Simulation summary

compound	space group	case	theory	remark	result
orthorhombic Ti3GeO8	C222, #21	F_O, 8l site at (0.25, 0.46, 0.75)	r²SCAN with HSE06 band edges	further charges may be stable	unpaired electrons (charge +1) 0.00; unpaired electrons (charge 0) 1
tetragonal ZnGdAsO (101) surface	P4/nmm, #129	outermost layer As, subsurface ZnO, from the bulk band edges	DFT-HSE06	-	electron affinity 3.26 eV
fcc Au	-	dilute Ru dopant	DFT-r2SCAN	it replaces Au	heat of solution from its element 1.37 eV; heat of solution at saturation 1.37 eV; change of volume -2.6 Å³ per solute atom; solute moment 1.8 μB; strongest binding with a neighbouring vacancy -0.15 eV
ferroelectric NbLiO3	-	Cr_Li	DFT-HSE06	further charges may be stable	emission width at 300 K (electron capture at charge +3) 0.75 eV